{"compound": "P6222 NbSi2(0001) on Fm-3m ErAs(100)", "method": "r2SCAN+rVV10", "work per unit area to separate the interface into two free surfaces [J/m^2]": 2.05, "minimum interfacial distance [Å]": 2.67, "junction contact potential [eV]": -0.08}
{"compound": "Pnma Ir2Si(010) on Fm-3m HfB12(110)", "method": "r2SCAN+rVV10", "work per unit area to separate the interface into two free surfaces [J/m^2]": 4.68, "minimum interfacial distance [Å]": 2.05, "junction contact potential [eV]": 0.29}
{"compound": "cubic cesium lead chloride (100)/zinc-blende zinc telluride (110) stack", "method": "r2SCAN+rVV10", "work per unit area to separate the interface into two free surfaces [J/m^2]": 0.31, "minimum interfacial distance [Å]": 2.34, "interfacial dipole energy [eV]": -0.87}
{"compound": "cubic titanium nitride (100)/hexagonal zirconium(10-10) stack", "method": "r2SCAN+rVV10", "work per unit area to separate the interface into two free surfaces [J/m^2]": 2.95, "minimum interfacial distance [Å]": 2.19, "junction contact potential [eV]": -0.95}